Simulation summary

Compound	System	Functional	Remark	Bond dissociation energy (BDE) at 0 K [eV]
gas-phase dissociation MoCl2(NCMe)2 → MoCl(NCMe)2 + Cl	NCMe: acetonitrile	B2GP-PLYP-D3(BJ)//ωB97X-D3(BJ)	not checked against measurements	2.82
gas-phase dissociation BMe2(NC4H8) → BMe(NC4H8) + CH3	ligand: pyrrolidino	r²SCAN-D4//ωB97X-D3(BJ)	not checked against measurements	4.04
gas-phase dissociation TeMe(NiPr2) → Te(NiPr2) + CH3	-	B2GP-PLYP-D3(BJ)//ωB97X-D3(BJ)	not checked against measurements	1.94
the gas-phase dissociation SbPhCl2 → SbCl2 + Ph	-	CCSD(T)//ωB97X-D3(BJ)	not checked against measurements	2.97
the gas-phase dissociation Mo(MeCp)(CO) → Mo(CO) + MeCp	-	CCSD(T)//ωB97X-D3(BJ)	not checked against measurements; some of this molecule's thresholds have a large triples correction; a ground state's spin is unsure	4.33
gas-phase dissociation PdMe2(PMe3) → PdMe2 + PMe3	-	ωB97M-V//ωB97X-D3(BJ)	not checked against measurements	1.28
loss of NiPr2 from SiH(NiPr2) to give SiH in the gas phase	-	CCSD(T)//ωB97X-D3(BJ)	not checked against measurements	4.06
gas-phase dissociation Sc(tBu)Cl2 → Sc(tBu)Cl + Cl	-	ωB97M-V//ωB97X-D3(BJ)	not checked against measurements	5.37
gas-phase dissociation Cu(nacnac)(N2) → Cu(nacnac) + N2	nacnac: N,N'-dimethyl-2,4-pentanediiminato	ωB97M-V//ωB97X-D3(BJ)	not checked against measurements	0.44
gas-phase dissociation Se(NHMe)(NEtMe) → Se(NEtMe) + NHMe	-	r²SCAN-D4//ωB97X-D3(BJ)	not checked against measurements	1.76
gas-phase dissociation NiH(dmamp) → Ni(dmamp) + H	dmamp: 1-dimethylamino-2-methyl-2-propoxo	r²SCAN-D4//ωB97X-D3(BJ)	not checked against measurements	3.00
the gas-phase dissociation PhCF3 → C7H5F2 (SMILES F[C](F)c1ccccc1) + F	parent molecule: trifluoromethylbenzene	CCSD(T)//ωB97X-D3(BJ)	not checked against measurements	5.13
dissociation of TaCl4(NH2) into TaCl3(NH2) and Cl in the gas phase	-	CCSD(T)//ωB97X-D3(BJ)	not checked against measurements	3.93
loss of CO from LaCl3(CO) to give LaCl3 in the gas phase	-	PBE0-D3(BJ)//ωB97X-D3(BJ)	not checked against measurements	0.48
gas-phase dissociation Se(tBu)2 → Se(tBu) + tBu	-	B2GP-PLYP-D3(BJ)//ωB97X-D3(BJ)	not checked against measurements	2.34
gas-phase dissociation Ti(tBu)(OMe)3 → Ti(OMe)3 + tBu	-	B2GP-PLYP-D3(BJ)//ωB97X-D3(BJ)	not checked against measurements	2.21
gas-phase dissociation Co(CO)2(NO)(NCMe) → Co(CO)2(NCMe) + NO	NCMe: acetonitrile	PBE0-D3(BJ)//ωB97X-D3(BJ)	not checked against measurements	1.63
gas-phase dissociation Mg(SiMe3)2 → Mg(SiMe3) + SiMe3	-	PBE0-D3(BJ)//ωB97X-D3(BJ)	not checked against measurements	2.16
gas-phase dissociation SeMe(tBu) → SeMe + tBu	-	B2GP-PLYP-D3(BJ)//ωB97X-D3(BJ)	not checked against measurements	2.44
gas-phase dissociation ZrH(vinyl)3 → ZrH(vinyl)2 + C2H3	-	r²SCAN-D4//ωB97X-D3(BJ)	not checked against measurements	3.24
the gas-phase dissociation Pt(MeCp)Me2(NH2) → PtMe2(NH2) + MeCp	-	PBE0-D3(BJ)//ωB97X-D3(BJ)	not checked against measurements	2.48
gas-phase dissociation CoCp(CO)(CNMe) → CoCp(CO) + CNMe	CNMe: methyl isocyanide	B2GP-PLYP-D3(BJ)//ωB97X-D3(BJ)	not checked against measurements; the double hybrid and the other functionals disagree	2.49
gas-phase dissociation Ti(CH2Ph)Cl3 → Ti(CH2Ph)Cl2 + Cl	-	ωB97M-V//ωB97X-D3(BJ)	not checked against measurements	3.71
gas-phase dissociation SiPhCl3 → SiCl3 + Ph	-	CCSD(T)//ωB97X-D3(BJ)	not checked against measurements	4.45
the gas-phase dissociation MnCp(CO)(OH2) → MnCp(OH2) + CO	-	PBE0-D3(BJ)//ωB97X-D3(BJ)	not checked against measurements; a ground state's spin is unsure	1.17
gas-phase dissociation Co(NH2)(cod) → Co(NH2) + cod	cod: 1,5-cyclooctadiene	r²SCAN-D4//ωB97X-D3(BJ)	not checked against measurements	2.46
gas-phase dissociation Cu(nacnac)(SMe2) → Cu(nacnac) + Me2S	nacnac: N,N'-dimethyl-2,4-pentanediiminato	r²SCAN-D4//ωB97X-D3(BJ)	not checked against measurements	1.16
the gas-phase dissociation GaCl3(NHMe2) → GaCl3 + HNMe2	-	CCSD(T)//ωB97X-D3(BJ)	not checked against measurements	1.69
gas-phase dissociation B(CH2tBu)Cl2 → B(CH2tBu)Cl + Cl	-	CCSD(T)//ωB97X-D3(BJ)	not checked against measurements	5.11
gas-phase dissociation Ti(OMe)4(SMe2) → Ti(OMe)3(SMe2) + OCH3	-	ωB97M-V//ωB97X-D3(BJ)	not checked against measurements	3.75
gas-phase dissociation Fe(CO)3(thf) → Fe(CO)2(thf) + CO	thf: tetrahydrofuran	PBE0-D3(BJ)//ωB97X-D3(BJ)	not checked against measurements	1.50
gas-phase dissociation Cu(nacnac)(CNMe) → Cu(CNMe) + nacnac	CNMe: methyl isocyanide, nacnac: N,N'-dimethyl-2,4-pentanediiminato	r²SCAN-D4//ωB97X-D3(BJ)	not checked against measurements	4.40